According to r2SCAN, Ta11Nb [Cmmm] has a mean atomic volume of 18.1 Å3/atom.

At the r2SCAN level, Fr2RbYbF6 [Fm-3m] shows a mean atomic volume of 22.4 Å3/atom.

According to r2SCAN+U, NaTl2V3F12 [R-3m] has a mean atomic volume of 15.6 Å3/atom.

According to r2SCAN, Ca4SiP4 [P4_2/nmc] has a mean atomic volume of 23.2 Å3/atom.